{"formula": "gaseous Ru(iPrCp)2", "case": "name: bis(isopropylcyclopentadienyl)ruthenium", "xc": "B2GP-PLYP-D3(BJ)//ωB97X-D3(BJ)", "remark": "not checked against measurements", "adiabatic IP [eV]": 7.02}
{"formula": "gas-phase reaction Mn(C5Me5)2 → Mn(C5Me5) + C5Me5", "xc": "a collision-limit estimate on PBE0-D3(BJ)", "remark": "not checked against measurements; the functionals disagree widely", "common logarithm of an upper bound on the high-pressure-limit rate constant in s⁻¹ at 200 °C": -6.7, "common logarithm of an upper bound on the high-pressure-limit rate constant in s⁻¹ at 300 °C": -1.6, "common logarithm of an upper bound on the high-pressure-limit rate constant in s⁻¹ at 400 °C": 1.9}
{"formula": "isobutane adsorbed on α-cristobalite SiO2(101) with 4.9 single silanols per nm²", "case": "undissociated, 0.61 molecules/nm²", "xc": "rev-vdW-DF2//r2SCAN+rVV10", "remark": "the same calculation in r2SCAN+rVV10 missed its lab check", "adsorption energy E_ads (negative = exothermic) [eV]": -0.32}
{"formula": "RuAl", "sg": "No. 221", "case": "crystal surface cut parallel to the (5 -1 1) plane, unreconstructed, vicinal to Al-ended (100), lowest-energy edge termination in PBEsol at midway chemical potentials, whose least coordinated atom is Al with 6 neighbours, stoichiometric", "xc": "r2SCAN+rVV10 on rescaled PBEsol geometries", "remark": "not checked against measurements", "vacuum work function [eV]": 3.87}
{"formula": "amorphous InGaZnO4", "case": "In atom (bonded to 5 O; 3.82 Å from the defect) at interstitial H (charge -1; as H on metal; nearest metals Zn at 1.6 Å, Ga at 1.9 Å, Zn at 2.7 Å, Zn at 3.0 Å and Zn at 3.6 Å)", "xc": "HSE06 on r2SCAN geometries", "remark": "such values missed their lab check, which had only other elements; a learned potential made the glass; usually not the lowest form at this charge", "¹¹⁵In NQCC (C_Q) [MHz]": 201}
{"formula": "C", "sg": "Fd-3m", "case": "Sc on C's site, in its lowest form at each charge", "xc": "HSE06 hybrid DFT", "lowest eigenvalue of the elastic dipole tensor in charge state 0 (positive for lattice expansion) [eV]": 24.1, "intermediate principal elastic dipole component, charge 0 (sign convention: positive = expansive) [eV]": 36.0, "P1 in the 0 charge state (elastic dipole principal values ordered P1 ≥ P2 ≥ P3, positive for dilatation of the crystal) [eV]": 53.0}
{"formula": "adlayer of PF₃ on the Si termination of Mo₅Si₃(110)", "case": "in-plane cell area 1.01 nm²", "xc": "rev-vdW-DF2", "remark": "at best metastable in rev-vdW-DF2", "Φ(θ = 5.0 nm⁻²) [eV]": 5.51, "q_Bader per adsorbate (average, 5.0 nm⁻²) [e]": -0.22}
{"formula": "amorphous Si₃N₄ bearing 4.3 NH₂ groups and 4.3 NH groups per square nanometer", "case": "Ga atom (bonded to 3 C, and to N of the surface) of intact adsorbed GaEt3, at a coverage of 0.86/nm²", "xc": "r2SCAN+rVV10", "remark": "one small patch, and a learned potential made the glass; the surface is metastable, as it has a lower form", "gallium–carbon bond length [Å]": 2.00, "interatomic distance of the Ga-N bond (adsorbate to substrate) [Å]": 2.15, "perpendicular height above the outermost heavy atom of the adsorbate-free substrate [Å]": 0.8}
{"formula": "N_O in amorphous In-Zn oxide (In:Zn = 1:1)", "case": "-1 charge state, nitride N coordinated by one Zn (1.92 Å) and three In (2.08, 2.13, 2.31 Å)", "xc": "r2SCAN meta-GGA", "remark": "a learned potential made the glass", "highest local vibrational mode frequency of the defect (harmonic, frozen host) [cm-1]": 667, "Bader charge on that N atom [e]": -1.53}
{"formula": "the gas-phase reaction SiH3Cl → SiHCl + H2", "xc": "optB88-vdW//PBE0-D3(BJ)", "remark": "the same calculation in ωB97M-V missed its lab check on main-group barriers", "enthalpy of activation at 298 K for a single step [kJ/mol]": 236.9}
{"formula": "gas-phase reaction SiMe3(OMe) + H2O → SiMe3(OH) + MeOH", "xc": "PBE0-D3(BJ)", "remark": "not checked against measurements", "ΔH(298 K) of reaction [kJ/mol]": 3.9, "ΔS of reaction at T = 298 K and p = 1 bar [J/(mol K)]": 15}
{"formula": "free-standing 2H-MoS₂ monolayer with Sn at the Mo site", "xc": "HSE06 hybrid DFT", "remark": "a lower bound, as the guest's own compounds aren't counted; not checked against measurements", "E^f[D^0] at the Mo-rich limit, with α-Sn as the Sn reservoir [eV]": 5.69, "E^f[D^0] at the S-rich limit, with α-Sn as the Sn reservoir [eV]": 2.77}
{"formula": "elementary step Al(CH₃CH(CH₂)CH₃)Cl₂* ⟶ AlCl₂* + CH₃CH(CH₂)CH₃* on Al/Sc-terminated Al₃Sc(111)", "xc": "RPBE//rev-vdW-DF2", "forward activation barrier from the adsorbed reactant [eV]": 0.91, "ETS relative to the gas-phase reactant [eV]": 0.30}
{"formula": "the reaction AlH(N(CH3)2)* → Al(N(CH3)2)* + H* on W(110)", "xc": "harmonic transition-state theory on rev-vdW-DF2", "remark": "this method missed its lab check on barriers", "log10 k_fwd (s⁻¹) at 200 °C": 12.4, "log10 k_fwd (s⁻¹) at 300 °C": 12.6, "log10 k_fwd (s⁻¹) at 400 °C": 12.7, "log10 of the reverse reaction rate per site in s⁻¹ at unit coverages and 300 °C": 10.3}
{"formula": "a free-standing (-101) film of 8 cation layers cut from monoclinic (P21/c) Hf0.5Zr0.5O2", "case": "Hf and Zr in alternate planes, bare", "xc": "r2SCAN+rVV10", "remark": "not checked against measurements", "abs. IP polar displacement, cations vs. anions, film center [Å]": 0.043, "magnitude of the out-of-plane cation off-centering relative to the anions at the slab center [Å]": 0.000}
{"formula": "NiSi", "sg": "No. 62", "case": "Na_Ni center", "xc": "PBEsol on r2SCAN geometries", "remark": "not checked against measurements", "dissolution energy of Na with elemental bulk Na and Ni as reference states [eV]": 4.42}
{"formula": "3C-SiC", "case": "Be_Si center, defect charge -1, spin moment 1 μB, 1×10²⁰ defects per cm³, phonon-electron scattering not included", "xc": "HSE06 (partly with r2SCAN force constants) + T-matrix and Boltzmann transport", "remark": "the same calculation in r2SCAN missed its lab check on dopants that give free carriers; the defect's scattering is probably a little low; leaves out scattering by the defect's spin or reorientation; may not be converged in the phonon mesh; from a small supercell, whose images affect the defect strongly", "κph at 300 K for a 20 nm phonon-boundary scattering length [W m-1 K-1]": 32.3, "κph at 300 K for a 100 nm phonon-boundary scattering length [W m-1 K-1]": 77.1, "κph at 300 K for a 1000 nm phonon-boundary scattering length [W m-1 K-1]": 150}
{"formula": "an isolated pair of neutral Br and Pd atoms", "case": "lowest electronic state found, head-on collision, by centre-of-mass energy", "xc": "scalar-relativistic LDA", "remark": "not checked against measurements", "minimum internuclear distance at a collision energy of 1 eV [Å]": 1.763, "minimum internuclear distance at a collision energy of 3 eV [Å]": 1.695, "minimum internuclear distance at a collision energy of 10 eV [Å]": 1.552, "minimum internuclear distance at a collision energy of 30 eV [Å]": 1.360, "minimum internuclear distance at a collision energy of 100 eV [Å]": 1.116, "minimum internuclear distance at a collision energy of 300 eV [Å]": 0.893}
{"formula": "zinc-blende GaAs", "case": "Ba_Ga center, q = -1, Ba relaxed off-site, no electron–phonon scattering, defect density 1e20 cm⁻³", "xc": "r2SCAN + T-matrix and Boltzmann transport", "remark": "this method missed its lab check on dopants that give free carriers; the defect's scattering is probably a little low; rough, as an atom is too loosely held to be harmonic", "lattice thermal conductivity κL at 300 K including only the force-constant perturbation of the defect [W m-1 K-1]": 14.6}
{"formula": "Ge-doped Pca21 ZrO₂, 6.25% of cation sites, with (010)-layered dopants occupying adjacent cation planes in sequence", "case": "σ = 0, Zr₃₀Ge₂O₆₄ supercell", "xc": "r2SCAN+rVV10", "remark": "not checked against measurements", "bulk modulus K (VRH) [GPa]": 200, "polycrystalline shear modulus in the Hill approximation [GPa]": 90}
{"formula": "CaCu5-type LaCu₅", "sg": "No. 191", "case": "(10-10) single crystal, transport along [0001], fully diffuse surface scattering (p = 0)", "xc": "r2SCAN + a Boltzmann size-effect model", "remark": "not checked against measurements; its bulk resistivity comes from a calculation that missed its lab check; the phonons aren't converged", "ρ_film (5 nm, 295 K) [uOhm cm]": 18.5, "ρ_film (10 nm, 295 K) [uOhm cm]": 16.6, "ρ_film (20 nm, 295 K) [uOhm cm]": 15.6}
{"formula": "α-Al₂O₃", "case": "C_Al center, charge +2, spin 1/2, about C1 symmetry, nucleus: O with 3 Al at 1.77 to 1.86 Å, 2.73 Å from the atom with the most spin", "xc": "r2SCAN on HSE06 geometries", "¹⁷O CQ [MHz]": 3.78, "spin-up minus spin-down electron count in the atom's Voronoi cell [electrons]": 0.031}
{"formula": "P21/c monoclinic phase of HfO₂ with Al dopants at 6.25% of cation sites and charge-neutralizing O vacancies at 1.56% of sites", "case": "εxx = εyy = +2% referred to the polar phase's (111) plane, this phase's own lowest-energy orientation, one SQS realization, Hf₃₀Al₂O₆₃", "xc": "r2SCAN+rVV10", "remark": "not checked against measurements", "theoretical band gap (counting any defect levels) [eV]": 4.40}
{"formula": "the gas-phase dissociation B(OiPr)3 → B(OiPr)2 + OiPr", "xc": "B2GP-PLYP-D3(BJ)//ωB97X-D3(BJ)", "remark": "not checked against measurements", "bond dissociation energy at 0 K [eV]": 5.83}
{"formula": "initially bare Si(100), with buckled dimers (p(2×2)), then modified (added F: 6.8 per nm²)", "case": "recoil ejection of F from the surface, kick along the outward normal to the F atom, which has 1 F-Si bond to the surface and is outermost, 1.18 nm² cell at 0 K, one trajectory after a recoil of 6.918 eV", "xc": "r2SCAN molecular dynamics", "atomic-sphere-projected spin magnetic moment of the fluorine at 6.73 fs into the trajectory [Bohr magnetons]": 0.00, "atomic-sphere-projected spin magnetic moment of the fluorine at 14.88 fs into the trajectory [Bohr magnetons]": 0.00, "atomic-sphere-projected spin magnetic moment of the fluorine at 25.39 fs into the trajectory [Bohr magnetons]": 0.36, "atomic-sphere-projected spin magnetic moment of the fluorine at 36.53 fs into the trajectory [Bohr magnetons]": 0.52, "atomic-sphere-projected spin magnetic moment of the fluorine at 53.01 fs into the trajectory [Bohr magnetons]": 0.56}
{"formula": "the gas-phase reaction Li(hfac) → Li + hfac", "case": "hfac: hexafluoroacetylacetonato", "xc": "a collision-limit estimate on ωB97M(2)//PBE0-D3(BJ)", "remark": "not checked against measurements", "common logarithm of an upper bound on the high-pressure-limit rate constant in s⁻¹ at 200 °C": -40.4, "common logarithm of an upper bound on the high-pressure-limit rate constant in s⁻¹ at 300 °C": -30.3, "common logarithm of an upper bound on the high-pressure-limit rate constant in s⁻¹ at 400 °C": -23.2}
{"formula": "ZrCo₂Si₂", "sg": "No. 139", "case": "r2SCAN lattice parameters and atomic positions", "xc": "HSE06 hybrid DFT", "Sharvin conductance per unit area through the (001) plane [×10¹⁵ S/m²]": 0.695, "Sharvin conductance per unit area through the (100) plane [×10¹⁵ S/m²]": 0.463, "Sharvin conductance per unit area through the (110) plane [×10¹⁵ S/m²]": 0.442, "Sharvin conductance per unit area through the (101) plane [×10¹⁵ S/m²]": 0.498, "Sharvin conductance per unit area through the (111) plane [×10¹⁵ S/m²]": 0.472}
{"formula": "amorphous indium gallium zinc oxide with an atomic ratio of In:Ga:Zn = 1:1:2", "case": "Zn atom (bonded to 4 O at 1.92 to 2.09 Å), sample 4, generated by quenching, no defect introduced", "xc": "r2SCAN with semicore states", "remark": "such values missed their lab check; a learned potential made the glass", "⁶⁷Zn NQCC (C_Q) [MHz]": 33.4}
{"formula": "HfO₂", "sg": "No. 29", "case": "V_O center, O site surrounded by 4 Hf atoms averaging 2.18 Å away, m_tot(q = +2) = 0 μB, m_tot(q = +1) = 1 μB, q = +1 not in its ground-state configuration", "xc": "r2SCAN meta-GGA", "ΔQ (+2/+1) [amu^½ Å]": 5.24, "maximum displacement of any atom between the q = +2 and q = +1 geometries [Å]": 0.29}
{"formula": "clean TiO₂ anatase (101)", "case": "ordered monolayer of the amine C10H6F17N (R-NH2 → RNH2*, R = 1H,1H,2H,2H-perfluorodecyl)", "xc": "rev-vdW-DF2", "remark": "not checked against measurements; a small difference, which magnifies errors", "grafting energy per additional molecule between grafting densities of 2.07 and 2.58 nm⁻² (negative = favourable) [eV]": -1.9, "grafting energy per additional molecule between grafting densities of 2.58 and 3.45 nm⁻² (negative = favourable) [eV]": -1.6}
{"formula": "a single In adatom on Cu(111)", "xc": "transition-state theory on r2SCAN+rVV10", "remark": "this method missed its lab check on barriers; only a scale, as the barrier is under 3 kT", "single-path hopping rate in the most favorable direction at 25 °C [s⁻¹]": 2.4e+11, "single-path hopping rate in the most favorable direction at 100 °C [s⁻¹]": 3.1e+11, "single-path hopping rate in the most favorable direction at 250 °C [s⁻¹]": 4.1e+11, "single-path hopping rate in the most favorable direction at 400 °C [s⁻¹]": 4.8e+11}
{"formula": "CH3C(O)CHC(CH2)O adsorbed on Ru(10-15)", "xc": "r2SCAN+rVV10//rev-vdW-DF2", "remark": "the same calculation in rev-vdW-DF2 missed its lab check", "formation energy relative to CH₄(g), H₂O(g) and H₂(g) [eV]": 3.58}